First-principles data

HISS run on nitrogen-on-oxygen substitutional defect in amorphous indium-gallium-zinc oxide (In:Ga:Zn molar ratio of 3:1:1), at an O site originally bonded to Ga at 1.87 Å, In at 2.18 Å, In at 2.25 Å, In at 2.30 Å (remark: a learned potential made the glass; not checked against measurements, and a related check on crystals missed; a single hole may be bound too weakly; one site in one model) finished: effective U of the defect = 0.08 eV
TASK run on H interstitial near the amorphous Al2O3/amorphous InGa3Zn2O8 interface, 2.6 Å into the amorphous Al2O3 from interface 1, bonded to 1 O at charge +1, bonded to 1 Al at charge -1 (remark: one site in one model; the same calculation in HSE06 missed its lab check) finished: effective correlation energy U_eff at charge state 0 = -3.89 eV
DD-PBE0 run on low-density amorphous InGaZnO4 (mass density 5.24 g/cm³) containing an O_i defect, at a site where it rests at charge 0 as a peroxide ion, with O bonded to Ga at 1.94 Å, Ga at 1.97 Å, and O bonded to Zn at 1.97 Å, In at 2.34 Å (remark: a learned potential made the glass; not checked against measurements, and a related check on crystals missed; a single hole may be bound too weakly; one site in one model; includes a lasting rearrangement of the glass) finished: effective U of the defect = -0.20 eV
HSE06 (relaxed in HSE06) run on N on O's site in amorphous In-Ga-Zn oxide (In:Ga:Zn = 2:1:1), at an O site originally bonded to Ga at 1.79 Å, Zn at 1.93 Å, In at 2.08 Å (remark: a learned potential made the glass; not checked against measurements, and a related check on crystals missed; one site in one model) finished: effective U of the defect = 0.49 eV
HISS run on interstitial O in amorphous Ga-Zn oxide (Ga:Zn = 1:1), at a site where it rests at charge 0 as a peroxide ion, with O bonded to Zn at 1.99 Å, Ga at 2.01 Å, and O bonded to Ga at 1.89 Å (remark: a learned potential made the glass; not checked against measurements, and a related check on crystals missed; a single hole may be bound too weakly; one site in one model; includes a lasting rearrangement of the glass) finished: effective U of the defect = -0.53 eV
DD-PBE0 run on (O2)_i in a-InGaO (In:Ga = 2:1), mean over sites beside voids (remark: a learned potential made the glass; not checked against measurements, and a related check on crystals missed) finished: effective U of the defect = 0.42 eV
HSE run on hydrogen interstitial near the interface of nitrided SiO2 on polar 4H-SiC surfaces, 1.1 Å into the amorphous SiO2 from interface 1, the Si face, (0001), of 4H-SiC against nitrided SiO2, bonded to 1 C at charge +2, bonded to 1 Si at charge -1 (remark: one site in one model; this method missed its lab check) finished: effective correlation energy U_eff at charge state 0 = 0.34 eV
HSE run on O_i defect in amorphous In-Ga-Zn oxide, cation ratio In:Ga:Zn = 1:3:6, at a site where it rests at charge 0 as a peroxide ion, with O bonded to Ga at 1.95 Å, Zn at 2.00 Å, Zn at 2.23 Å, and O bonded to In at 2.31 Å, In at 2.36 Å (remark: a learned potential made the glass; not checked against measurements, and a related check on crystals missed; a single hole may be bound too weakly; one site in one model; includes a lasting rearrangement of the glass) finished: effective U of the defect = -0.82 eV
r²SCAN run on a Si dangling bond (backed by two Si and one O) near the interface of HfO2/SiO2 on Si(001) (model 2), 0.6 Å into the Si from interface 4, the lower (001) face of Si against SiO2 (remark: one site in one model; the same calculation in HSE06 failed its lab check) finished: effective correlation energy U_eff at charge state 0 = 0.95 eV
HSE run on nitrogen-on-oxygen substitutional defect in amorphous indium-gallium-zinc oxide (In:Ga:Zn molar ratio of 5:1:6), at an O site originally bonded to Ga at 1.82 Å, In at 2.15 Å, In at 2.16 Å (remark: a learned potential made the glass; not checked against measurements, and a related check on crystals missed; a single hole may be bound too weakly; one site in one model; may include the glass's own relaxation) finished: effective U of the defect = -0.13 eV
TASK run on O-vacancy defect near the interface of an amorphous HfO2 film on amorphous In3GaZn2O8, 1.7 Å into the amorphous In3GaZn2O8 from interface 1, at a site bonded to 1 Ga + 2 In + 1 Zn (remark: one site in one model; a nearby site is lower; a lower state of another sort isn't counted; a lower structure may be missing; the same calculation in HSE06 missed its lab check) finished: effective correlation energy U_eff at charge state +1 = -0.91 eV
TASK run on O-vacancy defect near the interface of an amorphous Al2O3 film on amorphous InGaZn4O7, 6.7 Å into the amorphous InGaZn4O7 from interface 2, at a site bonded to 1 Ga + 1 In + 1 Zn (remark: one site in one model; not converged with the cell's size; a lower structure may be missing; the same calculation in HSE06 missed its lab check) finished: effective correlation energy U_eff at charge state +1 = -0.88 eV
HSE06 (relaxed in HSE06) run on (O2)_i in a-InZnO (In:Zn = 1:1), at a site beside a void where it rests at charge 0 as a triplet O2 molecule, with O bonded to no metal, and O bonded to no metal (remark: a learned potential made the glass; not checked against measurements, and a related check on crystals missed; one site in one model) finished: effective U of the defect = -0.27 eV
TASK run on an O vacancy near the interface of amorphous SiO2 on amorphous InGaZnO4 (model 2), 2.1 Å into the amorphous InGaZnO4 from interface 2, at a site bonded to 1 Ga + 2 In + 1 Zn (remark: one site in one model; not converged with the cell's size; a charge may be bound only by the small cell; a lower structure may be missing; the same calculation in HSE06 missed its lab check) finished: effective correlation energy U_eff at charge state +1 = -2.09 eV
r²SCAN run on interstitial O in amorphous Ga2O3, at a site where it rests at charge 0 as a peroxide ion, with O bonded to Ga at 2.07 Å, Ga at 2.08 Å, and O bonded to Ga at 1.92 Å, Ga at 1.96 Å (remark: a learned potential made the glass; not checked against measurements, and a related check on crystals missed; a single hole may be bound too weakly; one site in one model) finished: effective U of the defect = -0.54 eV
r²SCAN run on an N vacancy near the interface of Al2O3 on GaN(0001), 3.5 Å into the GaN from interface 2, the N face, (000-1), of GaN against Al2O3, at a site bonded to 4 Ga (remark: one site in one model; the same calculation in HSE06 missed its lab check) finished: effective correlation energy U_eff at charge state +1 = 2.36 eV, effective correlation energy U_eff at charge state 0 = 0.07 eV